When the etch step H2O2(g) → H2O (near the surface, with no covalent bond to it) + O (on the site's neighbour Si and a further Si), with the surface's Si-Si and As-Si parted (the first reaction of H2O2 near the Si-Si back bond of (*Si)2(*SiH)SiH; doped with As; As in place of a subsurface Si, two bonds from the site) on Si(100)-(2×1), with one H on each dimer atom (1.18 nm² cell) is calculated with transition-state theory on r2SCAN+rVV10 (remark: this method missed its lab check on barriers; a state is metallic, and so sensitive to the k-mesh; another bond may react more easily; for very heavy doping, and the dopant's effect is uncertain by about 0.1 eV), the log10 of the rate of crossing the barrier in s⁻¹ (from the gas at 1 Torr, per free site, 600 °C) is 4.8 and the log10 of the rate constant of crossing the barrier in s⁻¹ (from the adsorbed state, 25 °C) is 11.0.
When the etch step (*O)SnF3 + H2O(g) → *OH + SnF3(OH)(g) (H2O breaking the last Sn-O back bond; once the site has reacted with 2 HF; Sn in place of the reacting Si atom; the site also has a dative bond to *OH) on low-cristobalite SiO2(101) carrying 4.9 single silanol (≡Si–OH) sites per nm² (simulation box with 1.63 nm² in-plane area) is calculated with transition-state theory on HSE06-D3(BJ)//r2SCAN+rVV10 (remark: r2SCAN+rVV10 missed its lab check on barriers; a higher saddle may lie on the way; other bonds change too; the products lie above the transition state; the saddle may be that of another motion), the log10 of the rate of crossing the barrier in s⁻¹ (from the gas at 1 Torr, per free site, 250 °C) is 2.7, the log10 of the rate of crossing the barrier in s⁻¹ (from the gas at 1 Torr, per free site, 600 °C) is 2.7, the log10 of the rate constant of crossing the barrier in s⁻¹ (from the adsorbed state, 25 °C) is -0.2, the log10 of the rate constant of crossing the barrier in s⁻¹ (from the adsorbed state, 250 °C) is 6.0 and the log10 of the rate constant of crossing the barrier in s⁻¹ (from the adsorbed state, 600 °C) is 9.3.
When the etch step (*Ge)2(*GeH)GeBr + H2O(g) → (*Ge)2GeBr(OH) + *GeH2 (H2O breaking the Ge-Ge dimer bond) on Ge(100)-(2×1), with one H on each dimer atom (1.28 nm² cell) is calculated with transition-state theory on RPBE//r2SCAN+rVV10 (remark: r2SCAN+rVV10 missed its lab check on barriers), the log10 of the rate of crossing the barrier in s⁻¹ (from the gas at 1 Torr, per free site, 25 °C) is -24.1, the log10 of the rate of crossing the barrier in s⁻¹ (from the gas at 1 Torr, per free site, 250 °C) is -12.7 and the log10 of the rate of crossing the barrier in s⁻¹ (from the gas at 1 Torr, per free site, 600 °C) is -6.5.